r2SCAN meta-GGA gives an O atom (bonded to 3 Ga at 1.88 to 1.94 Å) in InGaZnO₄ with an amorphous structure (sample 7, generated by quenching, no defect introduced) (remark: such values missed their lab check; a learned potential made the glass) a quadrupole coupling C_Q of ¹⁷O of 6.16 MHz and a field-gradient asymmetry η of 0.26.